We ran GW (G0W0 from PBE) on MgCaGe in F-43m, no. 216 (-1% biaxial strain in the (111) plane) and found that its computed smallest direct gap is 1.634 eV.

We ran PBEsol on InSc3YN5 in Cm, no. 8 and found that its computed smallest direct gap is 1.264 eV.

When TiSiN2O in P2_1, no. 4 is calculated with r2SCAN0, the computed smallest direct gap is 4.784 eV.

When wurtzite SiGe in P6_3mc, no. 186 (-1.2% uniaxial strain along [0001]) is calculated with PBE, the computed smallest direct gap is 0.259 eV.

We ran PBE on Ge3Si5 in P3m1, no. 156 and found that its computed smallest direct gap is 0.300 eV.

When Na3AlP2 in C2/c (-4.5% biaxial strain in the (001) plane) is calculated with LDA, the computed smallest direct gap is 1.794 eV.

When ZrCe3O8 in C2/m, no. 12 (+1.5% biaxial strain in the (100) plane) is calculated with PBEsol, the computed smallest direct gap is 2.014 eV.

We ran HSE06 on Cd4SSe2Te in Pm, no. 6 and found that its computed smallest direct gap is 1.391 eV.